Calculated properties

Sc₃FeC₃ (No. 63); DFT (r2SCAN); Sc 3d partial density of states at the Fermi level per eV per Sc atom 0.46; Fe 3d partial density of states at the Fermi level per eV per Fe atom 0.47; C 2p partial density of states at the Fermi level per eV per C atom 0.19